Simulation summary

otherwise clean Si(001)-2×1, band of the Si-H stretch of SiH bonded to Ge and two Si (one mode per cell) at the reacting site before the step H* + Cl* → HCl(g) (at the two atoms of one dimer (Si-H and Ge-Cl)), 2.4 nm² cell by r2SCAN+rVV10 (remark: not checked against measurements; this method's intensities are noisy on Si and Ge, and weak ones by twofold or more) → IR intensity per cell with the field normal to the surface 11 km/mol
(101)-oriented alpha-cristobalite SiO2 with 4.9 surface NH2 sites per nm², band of the symmetric C-H stretch of CH3 bonded to C (3 modes per cell) at the reacting site after the step N-H* + Hf(NEtMe)4 → N-Hf(NEtMe)3* + HNEtMe, A_cell = 1.6 nm² by GGA-PBEsol (remark: not checked against measurements; one of several forms of this termination; the product may have lower forms) → IR intensity per cell with the field normal to the surface 0.7 km/mol